Computed values

| Crystal | Space group | Functional | Incompressibility [GPa] |
|---|---|---|---|
| Mo5Pt | Cmmm | GGA-PBEsol | 280 |
| Ti$_{6}$Mo$_{2}$CuNi$_{3}$ | I4mm | EAM (force field) | 134 |
| Sc$_{2}$Mn$_{2}$NiRh$_{3}$ | Fmmm | SevenNet-0 (machine-learned potential) | 134 |
| CaCo$_{2}$SiSb | I4mm | GGA-PBEsol | 101 |
| LiSc$_{2}$TaO$_{6}$ | R3 | optPBE-vdW | 111 |
| Ni$_{3}$Zn$_{3}$Ge | R$\bar{3}$m | PET-OMat-S (machine-learned potential) | 128 |
| Ge2TeS2 | Cc | HSE06 hybrid DFT | 7 |
| Be$_{2}$Si$_{2}$P$_{3}$Bi | C2 | GGA-PBEsol | 83 |
| Mg$_{2}$AsPSe$_{6}$ | R3 | MACE-MPA-0+D3(BJ) (machine-learned potential) | 27 |
| Cs$_{5}$HBr$_{2}$F$_{2}$ | C2/m | SevenNet-l3i5 (machine-learned potential) | 12 |
| KTlPbI$_{4}$ | Cm | PET-OMat-S (machine-learned potential) | 10 |
| Ag$_{2}$PbSnCl$_{6}$ | R3 | PET-OMat-S (machine-learned potential) | 17 |